WF6 adsorbate on non-crystalline InGaZnO4 with an areal density of 6.9 OH groups per nm², non-dissociative adsorption, θ = 0.86 nm⁻² by r2SCAN+rVV10 (remark: one small patch, and a learned potential made the glass; the surface is metastable, as it has a lower form; a bond of the surface opens) → shortest adsorbate–surface F–In distance 2.20 angstrom, shortest adsorbate–surface W–O distance 1.78 angstrom, d_min(H···F) for O-H···F hydrogen bonds donated by the surface 1.67 angstrom, largest change in tungsten-fluorine bond length on adsorption 0.222 angstrom